First-principles data

An ordered monolayer of the amine C10H6F17N (R-NH2 → RNH2*, R = 1H,1H,2H,2H-perfluorodecyl) on clean iridium (111) surface (areal density 2.24 nm⁻², 1-molecule supercell) was studied in r2SCAN+rVV10 on rev-vdW-DF2 geometries (remark: not checked against measurements), where its φ (uncoated substrate) equals 5.64 eV.
Within HSE06 on r2SCAN geometries, an O atom (bonded to 2 Ga and 1 Zn; 3.26 Å from the defect) at an O vacancy (charge +2; the missing O was bonded to 2 Ga and 1 Zn; nearest metals Ga at 1.9 Å, Ga at 2.0 Å, Zn at 2.0 Å, Zn at 3.2 Å and Ga at 3.3 Å) in amorphous gallium zinc oxide with an atomic Ga:Zn ratio of 2:1 (remark: such values missed their lab check; a learned potential made the glass; includes a lasting rearrangement of the glass) is found to have a C_Q(¹⁷O) of 4.94 MHz.
Vacancy-assisted Sb migration in tantalum diboride (P6/mmm) (replacing tantalum, with a tantalum-site vacancy as its partner) was studied in PBEsol on r2SCAN geometries (remark: not checked against measurements; activation energies built on it missed their lab check), where its migration energy in the (001) plane equals 5.79 eV, its upper bound on the 3D migration barrier equals 8.04 eV and its energy of the highest solute–vacancy exchange transition state above the lowest-energy solute–vacancy pair equals 2.01 eV.
cubic zinc-blende BeO with 41.7% of the cations substituted by Zn (fully relaxed, single Be28Zn20O48 SQS) was studied in r2SCAN+rVV10 (remark: not checked against measurements), where its lattice parameter a equals 4.101 Å.
A C atom (in C12H30N4W; bonded to N and 3 C; one of 2 alike) of reacted W(NtBu)2(NMe2)2 (split into C10H24N3W (on N and Ta) and C2H6N (on Ta)) on structurally distorted (100)-oriented cubic TaN with a bare surface (adsorbed at an areal density of 0.65/nm²) was studied in r2SCAN ΔSCF on r2SCAN+rVV10 geometries (remark: not checked against measurements; the thin slab distorts; the surface is metastable, as it has a lower form; the slab is probably too thin, so it may be 0.4 eV off; other products may be lower; the hole is probably overscreened in this small cell), where its core-level C 1s binding-energy shift (relative to C bonded to N and 3 C in gaseous W(NtBu)2(NMe2)2, after adding the adsorbate-free surface's work function) equals -1.02 eV and its final-state (screening) part of the C 1s shift (relative to C bonded to N and 3 C in gaseous W(NtBu)2(NMe2)2, after adding the adsorbate-free surface's work function) equals -1.69 eV.
The reaction Ta-N + CH3OH → Ta-OCH3 + H-N of one molecule with one Ta-N bond in Ta3N5 in the amorphous state (one bond selected for low product energy, r = 1.91 Å, CN(attacked Ta) = 6 N, CN(leaving N) = 3 Ta, angles to the bond at the leaving atom 95° and 112°) was studied in r2SCAN+rVV10 (remark: this method missed its lab check on reaction energies; a learned potential made the glass; other bonds change too; the search is unsure in glasses with a metal; the molecule falls apart with no barrier; the attacked bond doesn't fully break), where its reaction free energy (25 °C, 1 bar of each gas) equals 0.60 eV, its reaction free energy (400 °C, 1 bar of each gas) equals 1.39 eV and its reaction free energy (900 °C, 1 bar of each gas) equals 2.39 eV.
Within r2SCAN+rVV10 with HSE06 band edges, a vanadium substitutional on Ga in ordered Ga0.5Al0.5Sb (P-4m2) (ordered alloy, under the most favorable growth conditions for the defect, Δμ_V = -0.36 eV and Δμ_Ga = -0.29 eV relative to the elemental phases) (remark: not checked against measurements) is found to have an E_f(q = 0, EF = E_VBM) of 1.27 eV, an E_f(q = -1, EF = E_VBM) of 2.24 eV and a formation energy (EF = Eg/2) of 1.27 eV.
H atom transfer from adsorbed HCHO to the Al-terminated Ni2Al3(10-11) surface, leaving HCO* was studied in harmonic transition-state theory on rev-vdW-DF2 (remark: this method missed its lab check on barriers; the barrier may be too low, as DFT didn't follow the whole path), where its log₁₀ of the forward rate constant kf (s⁻¹) at 200 °C equals 5.3, its log₁₀ of the forward rate constant kf (s⁻¹) at 300 °C equals 6.7, its log₁₀ of the forward rate constant kf (s⁻¹) at 400 °C equals 7.7, its base-10 logarithm of the per-site reverse rate constant in s⁻¹ at 300 °C and unit coverages equals 3.5 and its log₁₀ of the surface reaction probability per collision from the gas phase at 300 °C equals 0.0.
B at the coincidence interface of Cu(111) with Ta-terminated trigonal Ta2N(0001) (one solute atom per 0.72 nm², matched at 13:9 surface cells, rotated by 13.9°, Ta2N strained by -1.2% and -1.2%) was studied in r2SCAN (remark: not checked against measurements; an idealized interface, with no sites tried inside the Ta2N; the conductor would break within itself first), where its free surface segregation energy, bulk Cu interstitial site → Ta2N fracture surface (negative when surface-bound) equals -1.41 eV.
C14 YOs2 (P63/mmc) was studied in r2SCAN (remark: not checked against measurements; the lattice has imaginary phonons at 295 K in one or more functionals), where its Sharvin conductance per unit area through the (0001) plane equals 0.803 ×10¹⁵ S/m², its Sharvin conductance per unit area through the (10-10) plane equals 0.602 ×10¹⁵ S/m², its Sharvin conductance per unit area through the (11-20) plane equals 0.612 ×10¹⁵ S/m², its Sharvin conductance per unit area through the (10-11) plane equals 0.701 ×10¹⁵ S/m² and its mean ballistic G/A, averaged over all planes equals 0.715 ×10¹⁵ S/m².
A C atom (in C9H24N3Ti; bonded to 3 H and N; C-N 1.47 Å; one of 2 alike) of reacted Ti(NEtMe)4 (split into C9H24N3Ti (on Si and Ti) and C3H8N (on Ti)) on TiSi2(001) (Strukturbericht C54, clean surface) (adsorbed at an areal density of 0.64/nm²) was studied in r2SCAN ΔSCF on r2SCAN+rVV10 geometries (remark: not checked against measurements; the thin slab distorts; the surface is metastable, as it has a lower form; other products may be lower), where its core-level C 1s binding-energy shift (relative to C bonded to 3 H and N in gaseous Ti(NEtMe)4, a mean over 4 such atoms, after adding the adsorbate-free surface's work function) equals -1.51 eV, its initial-state part of the C 1s shift (relative to C bonded to 3 H and N in gaseous Ti(NEtMe)4, a mean over 4 such atoms, after adding the adsorbate-free surface's work function) equals 0.47 eV and its final-state (screening) part of the C 1s shift (relative to C bonded to 3 H and N in gaseous Ti(NEtMe)4, a mean over 4 such atoms, after adding the adsorbate-free surface's work function) equals -1.98 eV.
Within optB88-vdW//rev-vdW-DF2, the reaction Al(N(CH3)2)* + H* → Al* + HN(CH3)2* on Al/Cu-terminated η2-CuAl(001) (axes b < c < a) (remark: the same calculation in rev-vdW-DF2 missed its lab check; the saddle is only one stage's, and another may be higher; a lower path, on which other bonds change too, may exist; DFT didn't follow the whole path) is found to have an activation barrier with respect to the separately adsorbed reactants of 1.70 eV.
the gas-phase dissociative ionization e⁻ + MoCl(NCMe)2 → MoCl(NCMe) + MeCN⁺ + 2 e⁻ (NCMe: acetonitrile) was studied in B2GP-PLYP-D3(BJ)//ωB97X-D3(BJ) (remark: not checked against measurements; a ground state's spin is unsure), where its thermochemical threshold at 0 K equals 14.24 eV.
SiCl4 adsorbed on Si-terminated Mo3Si(110) precovered with 14.8 F per nm² (1.35 nm² cell) was studied in rev-vdW-DF2 (remark: the surface itself rearranges; the layer has a lower arrangement that the search missed; may include a further rebuilding of the surface), where its maximum Cl-Si bond length within the adsorbate equals 2.04 Å.
Within r2SCAN, an O atom (bonded to 2 In, 1 Ga and 1 Zn; 3.60 Å from the defect) at an O vacancy (charge +2; the missing O was bonded to 1 In and 2 Ga; nearest metals Ga at 2.1 Å, Ga at 2.2 Å, In at 2.8 Å, In at 3.4 Å and In at 3.5 Å) in amorphous In-Ga-Zn-O (In:Ga:Zn = 3:1:1) (remark: such values missed their lab check; a learned potential made the glass) is found to have a C_Q(¹⁷O) of 3.74 MHz and a quadrupole asymmetry parameter η of 0.43.
Within HSE06, a Ge vacancy near the interface of coherently strained Si0.5Ge0.5 on a Si(001) substrate (distance into Si0.5Ge0.5 from interface 1: 7.7 Å, first coordination shell of 3 Ge and 1 Si) (remark: one site in one model; a nearby site is lower; a lower state of another sort isn't counted; the defect moves or rebonds away from this site; this method missed its lab check; includes rebonding) is found to have a vertical transition level relative to the valence band maximum of Si0.5Ge0.5, q = -2 → -1 of 0.37 eV, a lattice relaxation energy following the vertical -2 → -1 transition of 0.03 eV and a mass-weighted structural difference between the equilibrium geometries in charge states -1 and -2 of 13.2 amu^½ Å.
The ligand transfer O* + NbF5 → O-NbF4* + F*, which hands F to a top Sn atom (originally bonded to 5 O) on (110) face of rutile SnO2 without adsorbates (1.29 nm² slab cell) was studied in ωB97M-V//r2SCAN+rVV10 (remark: not checked against measurements; sensitive to the slab's thickness; the ligand ends on another atom; the saddle may be that of another motion), where its activation energy Ea, referenced to the adsorbed state equals 0.26 eV, its transition state energy with respect to the separated reactants equals -2.37 eV, its reverse barrier equals 0.75 eV and its overall activation barrier (maximum energy increase from any state to a subsequent one) equals 0.26 eV.
Within HSE06-D3(BJ)//r2SCAN+rVV10, the reaction Al(THF)* + 3 F* → Al vacancy + AlF3(THF)(g) at a top Al atom (originally bonded to 3 F and 3 O) on fluorinated α-phase Al2O3(0001) with 10.2 F per square nanometre (rebuilt surface, 1.37 nm² simulation cell) (remark: not checked against measurements; the surface has many rebuilt forms, and lower ones may exist) is found to have a desorption energy (E_des) of the etch product of 5.13 eV.
Within collision-limit rate theory on PBE0-D3(BJ)//ωB97X-D3(BJ), the ligand redistribution TiH3Br(g) + BH3(g) → TiH4(g) + BH2Br(g) (remark: not checked against measurements; no saddle was found, and the real rate may be far lower; the pair may be trapped as a complex) is found to have a decadic logarithm of an upper limit on the reaction rate constant in cm³ per molecule per second at 100 °C in the high-pressure limit of -26.4, a decadic logarithm of an upper limit on the reaction rate constant in cm³ per molecule per second at 200 °C in the high-pressure limit of -22.8, a decadic logarithm of an upper limit on the reaction rate constant in cm³ per molecule per second at 300 °C in the high-pressure limit of -20.4 and a decadic logarithm of an upper limit on the reaction rate constant in cm³ per molecule per second at 400 °C in the high-pressure limit of -18.8.
A nearest-neighbor Be(C)–v(C) pair in carbon (Fd-3m) (charge -2, spin 1, about C3v symmetry, nucleus: C with 3 C at 1.51 to 1.53 Å and 1 Be at 1.73 Å, 2.96 Å from the atom with the most spin, mean of 3 alike) was studied in PBEsol on HSE06 geometries, where its ¹³C isotropic hyperfine parameter a_iso equals 18.1 MHz, its axial component b of the carbon-13 hyperfine tensor (A∥ = a + 2b) equals 4.12 MHz and its spin-up minus spin-down electron count in the atom's Voronoi cell equals 0.068 electrons.
Within rev-vdW-DF2, Al(CH3)2Cl* → Al(CH3)2* + Cl* on Al/Ir-terminated IrAl(110) with 2.9 preadsorbed PF3 per nm² (slab cell with a surface area of 1.02 nm²) (remark: this method missed its lab check on clean surfaces' barriers; a bond is so stretched that an adsorbate may be little more than its pieces; it may split as it lands; no saddle was found on the path) is found to have an E_max(proposed path) − E(adsorbed reactant) of 0.42 eV.
An O atom (bonded to 3 Ga; 2.94 Å from the defect) at interstitial H (charge -1; as H on metal; nearest metals Ga at 1.9 Å, In at 1.9 Å, Ga at 3.0 Å, Ga at 3.2 Å and Ga at 3.5 Å) in amorphous indium gallium oxide with an atomic In:Ga ratio of 1:5 was studied in r2SCAN (remark: not checked against measurements; a learned potential made the glass; usually not the lowest form at this charge; without the cell's charged background, about 0.2 eV higher per unit of positive charge; with the core hole its sign may differ), where its O 1s XPS binding energy shift (initial-state approximation) referenced to the mean of all O sites in the defect-free film equals 0.02 eV and its ΔEB(O 1s, initial state) with respect to the same site in the defect-free cell equals -0.16 eV.
I abstraction by adsorbed Al(CH3CH(CH2)CH3)2 from CuI* to form Al(CH3CH(CH2)CH3)2I* and Cu* over θ phase CuAl2(101) terminated by Al and Cu was studied in harmonic transition-state theory on optB88-vdW//rev-vdW-DF2 (remark: the same calculation in rev-vdW-DF2 missed its lab check on barriers; only an estimate, as no saddle converged), where its log10(kf/s⁻¹) at 200 °C, per site at unit coverages equals 9.2, its log10(kf/s⁻¹) at 300 °C, per site at unit coverages equals 9.5, its log10(kf/s⁻¹) at 400 °C, per site at unit coverages equals 9.8 and its base-10 logarithm of the per-site reverse rate constant in s⁻¹ at 300 °C and unit coverages equals 11.7.
the reaction MoCl5* + SiCl3* → MoCl4* + SiCl4* on Si-terminated hexagonal MoSi2(10-11) was studied in rev-vdW-DF2 (remark: this method missed its lab check; the surface itself rearranges; further bonds break past the saddle), where its activation barrier with respect to the separately adsorbed reactants equals 0.93 eV.